{"compound": "Ti2Te (titanium telluride)", "space_group": "C2/m, no. 12", "method": "r2SCAN", "DOS at the Fermi level [per eV per atom]": 0.62}
{"compound": "intermetallic VMo15", "space_group": "Cmmm, no. 65", "method": "r2SCAN", "DOS at the Fermi level [per eV per atom]": 0.50}
{"compound": "Ba2Sr5Bi3P2 (barium strontium bismuth phosphide)", "space_group": "I4/mmm, no. 139", "method": "r²SCAN+rVV10", "DOS at the Fermi level [per eV per atom]": 0.36}
{"compound": "intermetallic LaAu2Sn", "space_group": "Fm-3m, no. 225", "method": "r2SCAN", "DOS at the Fermi level [per eV per atom]": 0.38}
{"compound": "La3Zn2Ge4 (lanthanum zinc germanide)", "space_group": "C2/m, no. 12", "method": "r2SCAN", "DOS at the Fermi level [per eV per atom]": 0.37}
{"compound": "intermetallic Ca2Mg3Zn4", "space_group": "C2/m, no. 12", "method": "r2SCAN", "DOS at the Fermi level [per eV per atom]": 0.49}
{"compound": "YCoP", "space_group": "P63/mmc", "method": "r2SCAN", "DOS at the Fermi level [per eV per atom]": 0.49}
{"compound": "intermetallic HfPd6Ga", "space_group": "P4/mmm, no. 123", "method": "r2SCAN", "DOS at the Fermi level [per eV per atom]": 0.29}
{"compound": "HfTaZn4", "space_group": "F-43m", "method": "r2SCAN", "DOS at the Fermi level [per eV per atom]": 0.52}
{"compound": "intermetallic Ca2Ir2InSn3", "space_group": "Cm, no. 8", "method": "r2SCAN", "DOS at the Fermi level [per eV per atom]": 0.39}
{"compound": "intermetallic MgPt2", "space_group": "C2/m, no. 12", "method": "r2SCAN", "DOS at the Fermi level [per eV per atom]": 0.52}
{"compound": "CeFeSi-type GeTbTi", "method": "r2SCAN", "DOS at the Fermi level [per eV per atom]": 0.38}
{"compound": "BaNiIrGa", "space_group": "R3m", "method": "r2SCAN", "DOS at the Fermi level [per eV per atom]": 0.67}
{"compound": "Ag2PbPdBr8 (silver lead palladium bromide)", "space_group": "P2/m, no. 10", "method": "r²SCAN+rVV10", "DOS at the Fermi level [per eV per atom]": 0.32}
{"compound": "Sc2ZnSi2 (scandium zinc silicide)", "space_group": "P4/mbm, no. 127", "method": "r2SCAN", "DOS at the Fermi level [per eV per atom]": 0.25}
{"compound": "Y4Bi3P (yttrium bismuth phosphide)", "space_group": "Cmmm, no. 65", "method": "r²SCAN+rVV10", "DOS at the Fermi level [per eV per atom]": 0.13}
{"compound": "YCu4Si2 (yttrium copper silicide)", "space_group": "Cmmm, no. 65", "method": "r2SCAN", "DOS at the Fermi level [per eV per atom]": 0.27}
{"compound": "Y5Ni2Pt", "space_group": "I4/mcm", "method": "r2SCAN", "DOS at the Fermi level [per eV per atom]": 1.00}
{"compound": "intermetallic FeIr", "space_group": "I41/amd, no. 141", "method": "r2SCAN", "DOS at the Fermi level [per eV per atom]": 0.69}
{"compound": "Sc2MnAl", "space_group": "P4/mmm", "method": "r2SCAN", "DOS at the Fermi level [per eV per atom]": 0.71}
{"compound": "CsNiFe2Cl8 (cesium nickel iron chloride)", "space_group": "C2/m, no. 12", "method": "r²SCAN+U+rVV10", "DOS at the Fermi level [per eV per atom]": 0.66}
{"compound": "intermetallic Zr3Ag4", "space_group": "I4/mmm, no. 139", "method": "r2SCAN", "DOS at the Fermi level [per eV per atom]": 0.41}
{"compound": "Cr6US8 (chromium uranium sulfide)", "space_group": "R-3, no. 148", "method": "r2SCAN", "DOS at the Fermi level [per eV per atom]": 0.21}
{"compound": "VCo3", "space_group": "P63/mmc", "method": "r2SCAN", "DOS at the Fermi level [per eV per atom]": 0.73}
{"compound": "intermetallic TaRh4Pt7", "space_group": "P-1, no. 2", "method": "r2SCAN", "DOS at the Fermi level [per eV per atom]": 1.23}
{"compound": "AgAu6Zn2", "space_group": "C2/m", "method": "r2SCAN", "DOS at the Fermi level [per eV per atom]": 0.26}
{"compound": "intermetallic ZrIrPdSn", "space_group": "F-43m, no. 216", "method": "r2SCAN", "DOS at the Fermi level [per eV per atom]": 0.63}
{"compound": "intermetallic Mg3Rh2Ga2", "space_group": "R-3m, no. 166", "method": "r2SCAN", "DOS at the Fermi level [per eV per atom]": 0.43}
{"compound": "FeGa2Ir2NiTi2", "space_group": "P-4m2, no. 115", "method": "r2SCAN", "DOS at the Fermi level [per eV per atom]": 0.45}
{"compound": "intermetallic YNiZnGa2", "space_group": "I-4m2, no. 119", "method": "r2SCAN", "DOS at the Fermi level [per eV per atom]": 0.57}
{"compound": "Ti2Se3S", "space_group": "Pm", "method": "r²SCAN+rVV10", "DOS at the Fermi level [per eV per atom]": 0.13}
{"compound": "Pd3SbTe", "space_group": "Pmc21, no. 26", "method": "r2SCAN", "DOS at the Fermi level [per eV per atom]": 0.57}